Calculated properties

trigonal ordered In$_{0.5}$Al$_{0.5}$P$_{0.5}$As$_{0.5}$ (space group P3m1, trigonal), uniaxial strain ε = +3% along [1$\bar{1}$00] by M11 → calculated smallest direct gap 5.588 eV
ramsdellite TiO2 (space group Pnma), +2% biaxial strain in the (100) plane by DFT-HSE06 → calculated smallest direct gap 4.179 eV, energy relative to the unstrained cell 6.681 meV/atom, mean in-plane stress, positive in tension 4.582 GPa [experiment: unstrained TiO2 (anatase, I41/amd): smallest direct gap 3.5 eV]
Br (space group Cmce) by evGW0@r²SCAN → calculated smallest direct gap 3.745 eV
orthorhombic ordered In$_{0.4}$Al$_{0.6}$As$_{0.6}$Sb$_{0.4}$ (space group Imm2, orthorhombic), (001) in-plane biaxial strain of +0.5% by r²SCAN+D3(BJ) → calculated smallest direct gap 0.780 eV
orthorhombic zinc silicon diphosphide (space group Pna2$_{1}$, orthorhombic) by r²SCANh → calculated smallest direct gap 2.306 eV, median energy of the optical transitions 5.431 eV [experiment: ZnSiP2 (I-42d): smallest direct gap 3.03 eV (80 K, thermoreflection)]
orthorhombic ordered Ba$_{0.5}$Sr$_{0.5}$PF$_{5}$ (space group Imm2, orthorhombic), in the BaSrB$_{2}$F$_{10}$ lattice by DFT-HSE06 → calculated smallest direct gap 5.854 eV
ZnTl3AsSe4 (space group P1) by DFT-HSE06 → calculated smallest direct gap 0.746 eV
cubic ScAlBr$_{6}$ (space group Fm$\bar{3}$m, cubic), in the ScGaBr$_{6}$ lattice by TASK → calculated smallest direct gap 2.474 eV
monoclinic Mg$_{2}$Hg$_{2}$Zn$_{3}$S$_{7}$ (space group Cm, monoclinic) by evGW@r²SCAN → calculated smallest direct gap 2.910 eV
monoclinic ordered In$_{0.375}$Ga$_{0.5}$Al$_{0.125}$As (space group Pm, monoclinic), (010) in-plane biaxial strain of +1% by DFT-r2SCAN → calculated smallest direct gap 0.174 eV
tetragonal dimercury difluoride (space group I4/mmm, tetragonal), under an applied pressure of 1 GPa by HSE06+D3 → calculated smallest direct gap 3.620 eV
InAl3As2P2 (space group P3m1), -0.5% uniaxial strain along [11-20] by DFT-PBEsol → calculated smallest direct gap 1.569 eV
tetragonal Na$_{4}$SeO$_{5}$ (space group I4, tetragonal), in the Na$_{4}$TeO$_{5}$ lattice by DSH → calculated smallest direct gap 6.084 eV
monoclinic copper aluminum selenide (space group Cm, monoclinic), in the CuAlS$_{2}$ lattice by DFT-HSE06 → calculated smallest direct gap 0.837 eV [experiment: unstrained CuAlSe2 (chalcopyrite, I-42d): band gap 2.65 eV (110 K, direct)]
orthorhombic BeHg$_{3}$SeTe$_{3}$ (space group Amm2, orthorhombic), under an applied pressure of 3 GPa by TASK → calculated smallest direct gap 0.542 eV
monoclinic MgSnP$_{2}$O$_{8}$ (space group C2/m, monoclinic), (010) in-plane biaxial strain of +1% by DFT-HSE06 → calculated smallest direct gap 4.967 eV